DFT results

According to r2SCAN on r2SCAN+rVV10 geometries, the adsorbed product of the step O-H* + SiH2(NEt2)2 → O-SiH2(NEt2)* + HNEt2 on Ge(100)(2×1) with 0.5 ML OH and 0.5 ML H paired on each dimer, with OH confined to one side of the row (surface concentration Γ = 0.78 nm⁻²) (remark: the product may have lower forms) has a ΔE$_{vac}$ relative to the adsorbate-free surface of -0.30 eV. According to r2SCAN on r2SCAN+rVV10 geometries, intact adsorbed 3-hexyne on α-cristobalite SiO2(101) with 2.4 OSiMe3 and 2.4 OH per nm² (coverage 0.61 per nm²) (remark: one of several forms of this termination; at best metastable, as a reacted form is lower) has a ΔE$_{vac}$ relative to the adsorbate-free surface of -0.12 eV. At the r2SCAN on r2SCAN+rVV10 geometries level, intact adsorbed GaEt3 on bare AlN(10-10) (coverage 1.08 per nm²) (remark: at best metastable, as a reacted form is lower) shows a ΔE$_{vac}$ relative to the adsorbate-free surface of -0.76 eV. At the r2SCAN on r2SCAN+rVV10 geometries level, the adsorbed product of the step O-H* + Ta(NMe2)5 → O-Ta(NMe2)4* + HNMe2 on OH-terminated m-HfO$_2$($\bar{1}$11) (terminal OH: 2.3 nm⁻², bridging OH: 2.3 nm⁻²) (surface concentration Γ = 0.76 nm⁻²) (remark: the product may have lower forms) shows a ΔE$_{vac}$ relative to the adsorbate-free surface of -0.84 eV. At the r2SCAN on r2SCAN+rVV10 geometries level, reacted MgCp2 (turned into C10H10ClMg (with Cl from the slab, on Cl and Si)) on dimerized (100) surface of Si$_{0.5}$Ge$_{0.5}$ with (2×1) periodicity and one chlorine atom adsorbed on each dimer atom (surface concentration Γ = 0.82 nm⁻²) (remark: one random arrangement of the alloy; other products may be lower) shows a ΔE$_{vac}$ relative to the adsorbate-free surface of -0.39 eV. At the r2SCAN on r2SCAN+rVV10 geometries level, intact adsorbed Hf(NEt2)4 on β-Si3N4(0001) with 6.0 NH2 and 6.0 NH per nm² (coverage 0.67 per nm²) shows a ΔE$_{vac}$ relative to the adsorbate-free surface of 0.04 eV. According to r2SCAN on r2SCAN+rVV10 geometries, the adsorbed product of the step WF6 → WF5* + F* on clean GaN(10$\bar{1}$0) (surface concentration Γ = 1.01 nm⁻²) (remark: the product may have lower forms) has a ΔE$_{vac}$ relative to the adsorbate-free surface of 1.09 eV. At the r2SCAN on r2SCAN+rVV10 geometries level, the adsorbed product of the step O-H* + O-ZrCl3* → (O)2ZrCl2* + HCl (earlier: ZrCl4 binds at O-H and loses Cl as HCl) on amorphous InGaZnO$_4$ with a surface OH density of 6.9 nm⁻² (surface concentration Γ = 0.86 nm⁻²) (remark: one small patch, and a learned potential made the glass; the surface is metastable, as it has a lower form; the product may have lower forms) shows a ΔE$_{vac}$ relative to the adsorbate-free surface of 1.43 eV. According to r2SCAN on r2SCAN+rVV10 geometries, intact adsorbed 2,2,6,6-tetramethyl-3,5-heptanedione (enol) on α-Al$_2$O$_3$ (0001) (hydroxylated, bridging OH: 15.3 nm⁻²) (surface concentration Γ = 0.73 nm⁻²) has a ΔE$_{vac}$ relative to the adsorbate-free surface of -0.47 eV. At the r2SCAN on r2SCAN+rVV10 geometries level, reacted BCl3 (split into BCl2 (on C) and Cl (on C)) on diamond(100)-2×1, clean, symmetric-dimer model (surface concentration Γ = 0.99 nm⁻²) (remark: other products may be lower) shows a ΔE$_{vac}$ relative to the adsorbate-free surface of -0.11 eV. At the r2SCAN on r2SCAN+rVV10 geometries level, the adsorbed product of the step O-TiBr3* + H2O → O-TiBr2(OH)* + HBr (earlier: TiBr4 binds at O-H and loses Br as HBr) on anatase TiO$_2$(001) hydroxylated to 4.7 terminal OH groups/nm² (surface concentration Γ = 0.78 nm⁻²) (remark: the real surface's full reconstruction is left out; the product may have lower forms) shows a ΔE$_{vac}$ relative to the adsorbate-free surface of 0.13 eV. At the r2SCAN on r2SCAN+rVV10 geometries level, reacted EtSH (split into C2H5S (on Y) and H (on O)) on bare bixbyite Y2O3(111) (coverage 0.52 per nm²) (remark: other products may be lower) shows a ΔE$_{vac}$ relative to the adsorbate-free surface of -0.22 eV.